{"compound": "am-Ga₂O₃", "system": "O atom (bonded to 3 Ga; 3.13 Å from the defect) at an O vacancy with one H 2.5 Å away (charge -1; as H on metal; the missing O was bonded to 3 Ga; the metals nearest to the vacant site are Ga at 1.1 Å, Ga at 1.6 Å, Ga at 2.5 Å, Ga at 3.1 Å and Ga at 3.4 Å)", "method": "LAK on r2SCAN geometries", "remark": "such values missed their lab check; a learned potential made the glass; metals trap two of the electrons", "oxygen-17 quadrupolar coupling C_Q [MHz]": 5.86}
{"compound": "gaseous CH3CH2NCH2", "system": "10 Pa in 100 Pa N₂", "method": "unimolecular rate theory on PBE0-D3(BJ)", "remark": "the same calculation in ωB97M-V missed its lab check on main-group rates; faster routes may be missing", "log10 of an upper bound on the total one-step unimolecular decomposition rate in s⁻¹ at 100 °C": -22.0, "log10 of an upper bound on the total one-step unimolecular decomposition rate in s⁻¹ at 200 °C": -13.4, "log10 of an upper bound on the total one-step unimolecular decomposition rate in s⁻¹ at 300 °C": -8.0, "log10 of an upper bound on the total one-step unimolecular decomposition rate in s⁻¹ at 400 °C": -4.4, "temperature where the upper bound to the summed rate of one-step unimolecular decomposition pathways equals 0.01 s⁻¹ [°C]": 490}
{"compound": "w-aluminum nitride", "system": "titanium–zirconium complex (TiAl–ZrAl), charge +1, spin 1/2, about Cs symmetry, nucleus: N with 2 Al at 1.87 Å, 1 Zr at 2.03 Å and 1 Ti at 2.07 Å, 2.07 Å from the atom with the most spin", "method": "HSE", "nitrogen-14 hyperfine interaction tensor eigenvalue closest to zero [MHz]": -0.19, "principal component of A(¹⁴N) with the second-largest magnitude [MHz]": -4.97, "¹⁴N hyperfine A-tensor eigenvalue with the largest absolute value [MHz]": -5.54, "core spin-polarisation contribution to the ¹⁴N Fermi contact term [MHz]": -0.28}
{"compound": "silver segregated at the Ru(0001)∥N-terminated WC-type TaN(0001) coincidence interface", "system": "1.01 nm² of interface per solute atom, surface cell ratio 16:13, relative rotation 13.9°, residual TaN strain 2.2% / 2.2%", "method": "r²SCAN", "remark": "this method missed its lab check; an idealized interface, with no sites tried inside the TaN; the fracture surfaces are metastable", "Rice-Wang ΔW_sep per solute, solute retained on the cleaved Ru surface (< 0 embrittling) [eV]": -0.91, "change in work of separation per unit area (solute on the Ru fracture surface) [J m-2]": -0.14}
{"compound": "amorphous Ga-Zn-O with Ga:Zn = 1:5", "system": "O atom (bonded to 2 Ga and 1 Zn at 1.84 to 2.08 Å), pristine, quenched model 4", "method": "HSE06 on r2SCAN geometries", "remark": "such values missed their lab check; a learned potential made the glass", "oxygen-17 quadrupolar coupling C_Q [MHz]": -3.69}
{"compound": "reaction HiPr-amd* → iPr-amd* + H* on Al/Cu-terminated θ-CuAl2(101)", "system": "HiPr-amd: N,N'-diisopropylacetamidine, iPr-amd: N,N'-diisopropylacetamidinate", "method": "optB88-vdW//rev-vdW-DF2", "remark": "not checked against measurements", "ΔE_rxn (species adsorbed separately) [eV]": -0.44}
{"compound": "initially bare wurtzite ZnO(10-10), then modified (O replaced by 2 F: 0.7 per nm²)", "system": "recoil ejection of Zn from the surface, kick along the outward normal to the Zn atom, which has 2 Zn-O and 2 Zn-F bonds to the surface and lies 1.36 Å below the highest atom, 1.34 nm² cell at 0 K, one trajectory after a recoil of 9.324 eV, the departing fragment being the kicked atoms with any ligands that hung on them, less any that have broken away", "method": "r2SCAN molecular dynamics", "magnetic moment within the departing fragment's atomic spheres at 10.09 fs [μ_B]": 0.00, "magnetic moment within the departing fragment's atomic spheres at 22.37 fs [μ_B]": 0.00, "magnetic moment within the departing fragment's atomic spheres at 37.25 fs [μ_B]": 0.00, "magnetic moment within the departing fragment's atomic spheres at 54.99 fs [μ_B]": 0.28, "magnetic moment within the departing fragment's atomic spheres at 72.99 fs [μ_B]": 0.36, "magnetic moment within the departing fragment's atomic spheres at 96.99 fs [μ_B]": 0.35}
{"compound": "reaction SiH3CH3* → CH3* + SiH3* on Ni/Si-terminated NiSi(111) precovered with 5.2 CH3 per nm²", "system": "A = 1.16 nm²", "method": "rev-vdW-DF2", "remark": "this method missed its lab check on clean surfaces' barriers; the barrier may be too high, as the path starts above the reactants' lowest state; the layer rearranges into a higher form than its reference, and a lower one may exist", "activation energy from the adsorbed reactant [eV]": 1.67, "reverse barrier height, Eb,rev, from products at infinite separation on the surface [eV]": 1.30, "ETS − E(gas-phase reactant) [eV]": 1.40}
{"compound": "reaction in water in which H₂O₂ oxidizes the Si–H bond of SiH(SiH₃)₂–H (a molecular model of silicon)", "system": "with 2 extra water molecules treated explicitly, 1 mol L⁻¹ etchant, oxidation via a multistep mechanism", "method": "PBE0-D3(BJ)/SMD//B3LYP-D4", "remark": "this method missed its lab check; the change with temperature is unreliable", "common logarithm of the transition-state theory (TST) rate per bond per second in 1 molar etchant at 80 °C": -7.8}
{"compound": "rearranged amorphous Si₃N₄ with F and NH", "system": "one impact of a neutral 50 eV Ar atom, incident at 55° from the normal, on a line that passes 0.90 Å from H 0.7 Å above the top and 0.89 Å from N at the top, slab at 0 K, depths below the host's highest atom, negative above it", "method": "r2SCAN molecular dynamics", "remark": "one trajectory, not a mean; a learned potential made the glass", "E_kin,slab(t = 0.8 fs) [eV]": 0.00, "E_kin,slab(t = 5 fs) [eV]": 0.00, "E_kin,slab(t = 9.2 fs) [eV]": 0.00, "E_kin,slab(t = 13.4 fs) [eV]": 0.03, "E_kin,slab(t = 17.7 fs) [eV]": 0.91, "E_kin,slab(t = 21.9 fs) [eV]": 5.48}
{"compound": "a 5-layer stack of InSe in AbbA BccB AbbA CaaC AbbA stacking", "system": "sites lettered from the bottom, anions in capitals", "method": "HSE06 on r2SCAN+rVV10 geometries", "remark": "not checked against measurements", "calculated band-gap energy [eV]": 1.43}
{"compound": "Au(111) surface carrying 10.3 adsorbed fluorine atoms per nm², with no termination before adsorption", "system": "removal of one surface atom as AuF3(g), cell area 0.87 nm²", "method": "RPBE//r2SCAN+rVV10", "remark": "not checked against measurements; a rebuilt layer, which a real surface needn't reach; an upper bound", "energy required for removal at the least strongly held site found, any ligands being taken from the surface [eV]": 1.37}
{"compound": "MoOI2 adsorbed on Mo/Si-terminated tetragonal MoSi2(110)", "method": "rev-vdW-DF2", "ΔZPE_ads [eV]": 0.04, "Bader net charge Q_ads [e]": -1.70, "adsorption-induced work function change at a coverage of one adsorbate per 1.25 nm² [eV]": 0.31, "upper end of the adsorbate's harmonic vibrational spectrum [cm^-1]": 519}
{"compound": "Al(N(CH3)2)(Me-amd) adsorbed on Al-terminated Ni2Al3(10-11)", "system": "Me-amd: N,N'-dimethylacetamidinate", "method": "optB88-vdW//rev-vdW-DF2", "remark": "the same calculation in rev-vdW-DF2 missed its lab check", "formation energy (reference phases: Al(s), CH₄(g), NH₃(g), H₂(g)) [eV]": 2.38}
{"compound": "amorphous SiO₂ surface carrying 4.1 × 10¹⁴ OH/cm²", "system": "band of the scissor of CH2 bonded to two C (one mode per cell) at the reacting site before the step O-H* + O-Ru(EtCp)* → (O)2Ru* + EtCpH (earlier: Ru(EtCp)(dmpd) binds at O-H and loses dmpd as Hdmpd; dmpd = 2,4-dimethylpentadienyl), simulation cell of 1.5 nm²", "method": "GGA-PBEsol", "remark": "not checked against measurements; one small patch, and a learned potential made the glass; rough, from few k-points", "absolute IR intensity A per cell (E ∥ surface, both directions summed) [km/mol]": 2.0}
{"compound": "amorphous In-Ga oxide (In:Ga = 1:1)", "system": "In atom (bonded to 5 O; 3.66 Å from the defect) at interstitial H (charge -1; as a hydroxyl; nearest metals Ga at 2.3 Å, In at 2.6 Å, In at 2.7 Å, Ga at 2.7 Å and Ga at 2.7 Å)", "method": "HSE06 on r2SCAN geometries", "remark": "such values missed their lab check, which had only other elements; a learned potential made the glass; metals trap two of the electrons, and in HSE06 such forms are almost never as stable as charge +1; includes a lasting rearrangement of the glass; the sign means little, as η is near 1", "¹¹⁵In NMR quadrupolar coupling parameter C_Q [MHz]": -232}